When AuPtRuV [Pmmm] (+3% biaxial strain in the (100) plane, other dimensions held) is calculated with PBEsol, the density of electronic states g(E) within roughly 0.2 eV on either side of the Fermi level is 1.019 states/eV per atom, the ⟨vF⟩ is 2.631 10⁵ m/s, the spin polarisation of the electronic states near the Fermi level is 51.60 %, the largest local magnetic moment (spin contribution) is 0.962 μB, the energy relative to the unstrained structure is 41.15 meV/atom and the average in-plane stress (tensile positive) is 14.01 GPa.
We ran WC on Sb3Se2 [R-3m] and found that its density of electronic states g(E) within roughly 0.2 eV on either side of the Fermi level is 0.604 states/eV per atom.